Calculated properties

- c-BN, defect pair of Si on the B site and Si on the B site, charge +1, spin 1/2, about C2v symmetry, nucleus: N with 4 B at 1.53 to 1.57 Å, 3.92 Å from the atom with the most spin, mean of 2 alike: HSE06 ¹⁴N principal hyperfine coupling constant (smallest in magnitude) 6.50 MHz, ¹⁴N A-tensor eigenvalue of intermediate magnitude 6.51 MHz, largest-magnitude principal value of the ¹⁴N hyperfine tensor 7.43 MHz, core polarisation term of the ¹⁴N isotropic HFCC -0.08 MHz
- wurtzite AlN [P63mc], Ca on Al's site next to O on N's site, charge +1, spin 1/2, about C1 symmetry, nucleus: N with 4 Al at 1.85 to 1.91 Å, 2.81 Å from the atom with the most spin: HSE06 ¹⁴N principal hyperfine coupling constant (smallest in magnitude) 0.19 MHz, ¹⁴N A-tensor eigenvalue of intermediate magnitude 0.20 MHz, largest-magnitude principal value of the ¹⁴N hyperfine tensor 9.75 MHz, core polarisation term of the ¹⁴N isotropic HFCC -3.03 MHz
- GaN, defect pair of F at an interstitial site and Be on the Ga site, charge -1, spin 1/2, about Cs symmetry, nucleus: N with 3 Ga at 1.87 to 1.92 Å and 1 F at 2.05 Å, with the most spin: HSE06 ¹⁴N principal hyperfine coupling constant (smallest in magnitude) -6.21 MHz, ¹⁴N A-tensor eigenvalue of intermediate magnitude -6.39 MHz, largest-magnitude principal value of the ¹⁴N hyperfine tensor 110 MHz, core polarisation term of the ¹⁴N isotropic HFCC -39.6 MHz